{"formula": "vertical AlOCl/HfS3 heterostructure of monolayers", "xc": "r2SCAN+rVV10", "interlayer binding energy [meV/Å²]": 12.9, "separation between the two sheets [angstrom]": 3.37, "interfacial dipole [eV]": -0.0470}
{"formula": "Zr6CoBi2", "sg": "P-62m", "xc": "DFT-r2SCAN", "average volume per atom [Å³ per atom]": 22}
{"formula": "Au (110)/InGaAs2 (100) [zincblende (110)] stack", "xc": "r2SCAN+rVV10", "shortest nearest-neighbour distance across the interface [angstrom]": 2.46, "interfacial dipole [eV]": 0.466}
{"formula": "cubic CdSe (111)A/Sb2Te3 (0001) stack", "xc": "r2SCAN+rVV10", "work of separation W_sep [J/m^2]": 0.360, "shortest nearest-neighbour distance across the interface [angstrom]": 3.20, "interfacial dipole [eV]": 0.419}